1. orthorhombic BaSrMgAs2 (Cmc21, #36): r2SCAN + SOC depth of the split-off band below the valence-band maximum 0.22 eV, spin-orbit-induced spin splitting in the valence band 31 meV, k-linear spin-splitting coefficient of the valence band 0.55 eV Å, spin splitting of the conduction band 0.00 meV
2. orthorhombic In4As3P (Pmm2, #25): r2SCAN + SOC depth of the split-off band below the valence-band maximum 0.28 eV, spin-orbit-induced spin splitting in the valence band 0.00 meV, spin splitting of the conduction band 0.00 meV
3. cubic strontium hafnate (Pm-3m, #221): r2SCAN + SOC depth of the split-off band below the valence-band maximum 0.018 eV, spin-orbit-induced spin splitting in the valence band 0.00 meV, k-linear spin-splitting coefficient of the valence band 0.00 eV Å, conduction-band split-off energy 0.26 eV, spin splitting of the conduction band 0.00 meV
4. cubic ZrPtSn (F-43m, #216): r2SCAN + SOC depth of the split-off band below the valence-band maximum 0.59 eV, spin-orbit-induced spin splitting in the valence band 0.00 meV, spin splitting of the conduction band 21 meV, spin-splitting parameter α of the conduction band 0.34 eV Å
5. 4H-zinc sulfide (P63mc, #186): r2SCAN + SOC depth of the split-off band below the valence-band maximum 0.055 eV, spin-orbit-induced spin splitting in the valence band 0.00 meV, spin splitting of the conduction band 0.00 meV
6. cubic strontium yttrium niobate (Fm-3m, #225): r2SCAN + SOC depth of the split-off band below the valence-band maximum 0.018 eV, spin-orbit-induced spin splitting in the valence band 0.00 meV, k-linear spin-splitting coefficient of the valence band 0.00 eV Å, conduction-band split-off energy 0.086 eV, spin splitting of the conduction band 0.00 meV
7. tetragonal AgCuAl2Te4 (I-4, #82): r2SCAN + SOC depth of the split-off band below the valence-band maximum 0.52 eV, spin-orbit-induced spin splitting in the valence band 5 meV, k-linear spin-splitting coefficient of the valence band 0.23 eV Å, spin splitting of the conduction band 0.00 meV
8. Li2HfS3 (C2/m): r2SCAN + SOC depth of the split-off band below the valence-band maximum 0.15 eV, spin-orbit-induced spin splitting in the valence band 0.00 meV, k-linear spin-splitting coefficient of the valence band 0.00 eV Å, spin splitting of the conduction band 0.00 meV, spin-splitting parameter α of the conduction band 0.00 eV Å
9. monoclinic Ag2In2TeSe3 (C2, #5): r2SCAN + SOC depth of the split-off band below the valence-band maximum 0.32 eV, spin-orbit-induced spin splitting in the valence band 7 meV, k-linear spin-splitting coefficient of the valence band 0.50 eV Å, spin splitting of the conduction band 6 meV, spin-splitting parameter α of the conduction band 0.54 eV Å
10. CuGaI4 (I-4): r2SCAN + SOC depth of the split-off band below the valence-band maximum 0.44 eV, spin-orbit-induced spin splitting in the valence band 0.00 meV, k-linear spin-splitting coefficient of the valence band 0.08 eV Å, spin splitting of the conduction band 7 meV, spin-splitting parameter α of the conduction band 0.17 eV Å
11. NaLi2Cl3 (I4/mmm): r2SCAN + SOC depth of the split-off band below the valence-band maximum 0.13 eV, spin-orbit-induced spin splitting in the valence band 0.00 meV, k-linear spin-splitting coefficient of the valence band 0.00 eV Å, spin splitting of the conduction band 0.00 meV, spin-splitting parameter α of the conduction band 0.00 eV Å
12. cubic CdZn3Te4 (P-43m, #215): r2SCAN + SOC depth of the split-off band below the valence-band maximum 0.85 eV, spin-orbit-induced spin splitting in the valence band 0.00 meV, spin splitting of the conduction band 0.00 meV